DFT results

Ge$_2$As$_2$Te$_5$ [P-3m1, No. 164], Bi atom occupying a Te lattice site (next to 6 Ge), 1 in every 20 substituted
functional: DFT (LDA)
remark: doubtful: it includes the strain energy of another functional's geometry
substitution energy: 0.78 eV

PtTa$_2$S$_2$Se$_4$, isolated sheet
functional: DFT-PBE
remark: doubtful
work function: 5.33 eV

NiAs-type CrTe [P63/mmc], (11-20) surface, 6.1 Å film
functional: PET-OMat-S (machine-learned potential)
surface energy: 0.49 J/m2

HfZr$_3$O$_8$ [I-42m, No. 121], Bi atom occupying a Zr lattice site (site 1 of 2), Bi doping level: 8.33%
functional: DFT-PBE
net spin moment of the cell: 0.998 μB
largest spin moment on one atom: 0.169 μB

GaAl$_4$As$_5$ [Imm2, No. 44]
functional: DFT-PBEsol
lattice constant a: 4.023 Å
lattice constant b: 20.10 Å
lattice constant c: 5.683 Å

3R-LaCuO$_2$, neutral Cu vacancy, 28-atom supercell, -1.5% in-plane biaxial strain, (0001)-oriented in the ordered crystal's frame
functional: PBEsol+U
net spin moment of the cell: 1 μB
largest spin moment on one atom: 0.056 μB

Si-II, neutral C interstitial, 32-atom supercell, referenced to the pure elements
functional: DFT-r2SCAN
remark: doubtful: it includes the strain energy of another functional's geometry
formation energy: 1.93 eV

Mg$_3$AlScO$_6$ [Cm, No. 8]
functional: B3LYP
computed band gap: 4.84 eV